HSE06 ΔSCF on r²SCAN+rVV10 geometries predicts that a C atom (in a molecule with no bond to the surface; bonded to H, 2 C and Ru; one of 4 alike) of intact adsorbed tricarbonyl(1,3-cyclohexadiene)ruthenium on amorphous SiO2 with 4.1 OH per nm² (coverage 0.69 per nm²) (remark: not checked against measurements; one small patch, and a learned potential made the glass; the surface is metastable, as it has a lower form) has a core-level C 1s binding-energy shift (relative to C bonded to H, 2 C and Ru in gaseous Ru(chd)(CO)3, 1.43, 1.51 and 2.22 Å from its heavy neighbours) of -0.36 eV.